Tl (P63/mmc) / DFT-LDA / resistivity times mean free path, ρλ (along c) 8.483 10⁻¹⁶ Ω m²